Computed values

When a Pt₇Cu₅(010) slab (space group C2/m, #12) (8.1 Å thick) is calculated with DFT-PBEsol, the D(E) averaged from about 0.2 eV below to about 0.2 eV above EF is 1.203 states/eV per atom.

When a Nb₅In(110) slab (space group P4/mmm, #123) (9.6 Å thick) is calculated with TASK, the D(E) averaged from about 0.2 eV below to about 0.2 eV above EF is 1.005 states/eV per atom.

When a (110)-cut slab of CrAl (roughly 11 Å in thickness, outermost Al sites occupied by In) is calculated with WC (remark: doubtful), the D(E) averaged from about 0.2 eV below to about 0.2 eV above EF is 0.802 states/eV per atom, the spin polarisation in the vicinity of the Fermi level is 1.93 % and the largest local spin magnetic moment μ_spin is 2.189 Bohr magnetons.

When Ba₆PtAs₂ (space group C2/m, #12) is calculated with DFT (LDA), the D(E) averaged from about 0.2 eV below to about 0.2 eV above EF is 0.671 states/eV per atom.

We ran DFT-PBEsol on a La₆NO₅(010) slab (space group C2/m, #12) (5.4 Å thick) and found that its D(E) averaged from about 0.2 eV below to about 0.2 eV above EF is 0.732 states/eV per atom.

We ran AM05 on the (10-10) surface of Ba2LaAg6 (space group P6/mmm) (21.6 Å film) (remark: doubtful) and found that its D(E) averaged from about 0.2 eV below to about 0.2 eV above EF is 0.591 states/eV per atom.

When the (001) surface of MgTaGe (space group P4/nmm) (14.0 Å film) is calculated with DFT (LDA), the D(E) averaged from about 0.2 eV below to about 0.2 eV above EF is 0.597 states/eV per atom.

We ran HISS on a (101̄0)-cut slab of LaScPd₂Ga₂ (~12 Å thick) and found that its D(E) averaged from about 0.2 eV below to about 0.2 eV above EF is 0.517 states/eV per atom.

We ran rVV10 on TaW2S4Se2 (space group Cm) and found that its D(E) averaged from about 0.2 eV below to about 0.2 eV above EF is 0.355 states/eV per atom.

When the (11-20) surface of GaAlAs2 (space group P-3m1) (7.5 Å film) is calculated with DFT-HSE06, the D(E) averaged from about 0.2 eV below to about 0.2 eV above EF is 0.340 states/eV per atom.

When the (100) surface of HfPtPd2 (space group I4/mmm) (9.9 Å film) is calculated with HSE12s, the D(E) averaged from about 0.2 eV below to about 0.2 eV above EF is 0.261 states/eV per atom.

When SrLaGe₄ (space group I4̄m2, #119) is calculated with BEEF-vdW, the D(E) averaged from about 0.2 eV below to about 0.2 eV above EF is 0.403 states/eV per atom.

When a U₂Ir₂Sn(100) slab (space group P4/mbm, #127) (3.8 Å thick) is calculated with BEEF-vdW, the D(E) averaged from about 0.2 eV below to about 0.2 eV above EF is 1.665 states/eV per atom, the spin polarisation in the vicinity of the Fermi level is 54.67 % and the largest local spin magnetic moment μ_spin is 2.130 Bohr magnetons.

When a (110)-cut slab of Hf₂RhZn (roughly 9 Å in thickness, outermost Rh sites occupied by Cu) is calculated with DFT-r2SCAN, the D(E) averaged from about 0.2 eV below to about 0.2 eV above EF is 0.977 states/eV per atom.

When the (010) surface of CaAu2Zn5 (space group Immm) (11.1 Å film) is calculated with DFT-PBEsol, the D(E) averaged from about 0.2 eV below to about 0.2 eV above EF is 0.375 states/eV per atom.

We ran HSEsol on a (100)-cut slab of VTaC₂ (~13 Å thick) and found that its D(E) averaged from about 0.2 eV below to about 0.2 eV above EF is 0.296 states/eV per atom.

We ran N12 on a TiMo₈(010) slab (space group C2/m, #12) (6.6 Å thick) and found that its D(E) averaged from about 0.2 eV below to about 0.2 eV above EF is 1.096 states/eV per atom.

When a La₂IrPd(110) slab (space group P4/mmm, #123) (5.0 Å thick) is calculated with HSEsol (remark: doubtful), the D(E) averaged from about 0.2 eV below to about 0.2 eV above EF is 0.442 states/eV per atom.

We ran HSE12s on a Ba₄PtAg₂(110) slab (space group C2/m, #12) (13.5 Å thick) and found that its D(E) averaged from about 0.2 eV below to about 0.2 eV above EF is 0.562 states/eV per atom.

We ran HSE12s on a (10-10) film of BaCu2Al (about 7 Å thick (on the ordered crystal's own axes), with Ag for the outermost Cu) (remark: doubtful) and found that its D(E) averaged from about 0.2 eV below to about 0.2 eV above EF is 0.478 states/eV per atom.

When a TiRu₆Al₅(010) slab (space group Cmmm, #65) (19.0 Å thick) is calculated with r2SCAN+SOC, the D(E) averaged from about 0.2 eV below to about 0.2 eV above EF is 0.761 states/eV per atom.

We ran r2SCAN+D3(BJ) on Ag2GaAl4 (space group R-3m) (remark: doubtful) and found that its D(E) averaged from about 0.2 eV below to about 0.2 eV above EF is 0.297 states/eV per atom.

We ran DFT-r2SCAN on a Pt₂NiAgAl₆(112̄0) slab (space group P3m1, #156) (4.2 Å thick) (remark: doubtful) and found that its D(E) averaged from about 0.2 eV below to about 0.2 eV above EF is 0.429 states/eV per atom.

We ran DFT-r2SCAN on the (010) surface of WP2 (space group C2/m) (4.7 Å film) and found that its D(E) averaged from about 0.2 eV below to about 0.2 eV above EF is 0.549 states/eV per atom.

We ran r2SCAN+SOC on a NbCuTe₂(001) slab (space group P2₁/m, #11) (20.6 Å thick) and found that its D(E) averaged from about 0.2 eV below to about 0.2 eV above EF is 0.283 states/eV per atom.

We ran DFT-r2SCAN on CoSeS (space group P3m1, #156) and found that its D(E) averaged from about 0.2 eV below to about 0.2 eV above EF is 0.581 states/eV per atom and its Fermi velocity averaged over the Fermi surface is 4.178 10⁵ m/s.

We ran DFT-r2SCAN on Mg₃Au₂In (space group P4/mmm, #123) (remark: doubtful) and found that its D(E) averaged from about 0.2 eV below to about 0.2 eV above EF is 0.303 states/eV per atom.

We ran r2SCAN+D3(BJ)-ATM+SOC on a LaAgCuGe₂(100) slab (space group I4̄m2, #119) (4.3 Å thick) and found that its D(E) averaged from about 0.2 eV below to about 0.2 eV above EF is 0.423 states/eV per atom.

When MgHfSn₂ (space group R3̄m, #166) is calculated with r2SCAN+SOC, the D(E) averaged from about 0.2 eV below to about 0.2 eV above EF is 0.363 states/eV per atom and the Fermi velocity averaged over the Fermi surface is 8.310 10⁵ m/s.

When a CuAl2-type Ta₂Ni(100) slab (12.3 Å thick) is calculated with WC, the D(E) averaged from about 0.2 eV below to about 0.2 eV above EF is 1.081 states/eV per atom.

When the (11-20) surface of ScZrN2 (space group R-3m) (6.4 Å film) is calculated with HSE12s, the D(E) averaged from about 0.2 eV below to about 0.2 eV above EF is 0.489 states/eV per atom.

We ran DFT-r2SCAN on a LaRh₂NiGa₄(101̄0) slab (space group R3̄m, #166) (3.6 Å thick) and found that its D(E) averaged from about 0.2 eV below to about 0.2 eV above EF is 0.412 states/eV per atom.